tetragonal (P4mm) BaTiO3(001) sandwiched between RuO2-terminated SrRuO3(001) electrodes under short-circuit conditions, 17 cation planes thick, ending in BaO, at -1% biaxial strain, cubic perovskite SrRuO3 strained to fit the film, abrupt single-domain model, at the interface that the polarization points toward by r2SCAN+rVV10 (remark: not checked against measurements) -> N_contacts/A for Ba(film)–Ru(electrode) 26.0 per nm², minimum distance between Ba in the film and Ru in the electrode 3.40 Å, average contact length d_avg from barium in the film to ruthenium in the electrode 3.40 Å, N_contacts/A for Ba(film)–Sr(electrode) 6.5 per nm², minimum distance between Ba in the film and Sr in the electrode 3.97 Å, average contact length d_avg from barium in the film to strontium in the electrode 3.97 Å
RuO2(110)/BaTiO3(001)/RuO2(110) capacitor (P4mm film, O-terminated electrodes) under short-circuit conditions, 11 cation planes thick, ending in BaO, rutile RuO2 strained to fit the film, single domain, at the interface that the polarization points away from by r2SCAN+rVV10 (remark: not checked against measurements; an interface reacted) -> N_contacts/A for Ba(film)–Ru(electrode) 24.2 per nm², minimum distance between Ba in the film and Ru in the electrode 3.27 Å, average contact length d_avg from barium in the film to ruthenium in the electrode 3.88 Å
tetragonal (P4mm) PbTiO3(001) sandwiched between RuO2-terminated SrRuO3(001) electrodes under short-circuit conditions, 17 cation planes thick, ending in PbO, cubic perovskite SrRuO3 strained to fit the film, abrupt single-domain model, with Ba in place of all the outermost cations at its top interface, polarized toward the top interface, at the interface that the polarization points toward by r2SCAN+rVV10 (remark: not checked against measurements) -> N_contacts/A for Ba(film)–Ru(electrode) 26.6 per nm², minimum distance between Ba in the film and Ru in the electrode 3.36 Å, average contact length d_avg from barium in the film to ruthenium in the electrode 3.36 Å, N_contacts/A for Ba(film)–Sr(electrode) 6.6 per nm², minimum distance between Ba in the film and Sr in the electrode 3.97 Å, average contact length d_avg from barium in the film to strontium in the electrode 3.97 Å